First-principles data

According to r²SCAN, monoclinic Ti3V2N4 (C2/m) (at 4 gigapascals) has an a-axis length of 9.712 Å, a unit cell dimension b of 2.933 Å, a c of 7.340 Å, a crystal density of 5.666 g/cc and a mean distance to the closest neighbouring atom of 2.018 Å. According to r²SCAN, monoclinic Ti2WAl2 (C2/m) ((001) biaxial strain, ε = -2.4%) has an a-axis length of 12.59 Å, a unit cell dimension b of 4.367 Å, a c of 2.856 Å, a crystal density of 7.182 g/cc, a mean distance to the closest neighbouring atom of 2.601 Å and a shortest Ti–neighbor distance in the first coordination shell of 2.633 Å. At the r²SCAN level, PdPt4 (C2/m) (+0.5% uniaxial strain along [010]) shows an a-axis length of 9.232 Å, a unit cell dimension b of 2.794 Å, a c of 6.804 Å, a crystal density of 19.30 g/cc, a mean distance to the closest neighbouring atom of 2.760 Å and a shortest Pd–neighbor distance in the first coordination shell of 2.768 Å. At the r²SCAN level, trigonal Ni2PdSn2 (P3m1) ((0001) biaxial strain, ε = +1%) shows an a-axis length of 4.270 Å, a c of 5.238 Å, a crystal density of 9.259 g/cc, a mean distance to the closest neighbouring atom of 2.549 Å, a shortest Sn–neighbor distance in the first coordination shell of 2.469 Å and a maximum first-shell bond length around tin of 2.885 Å.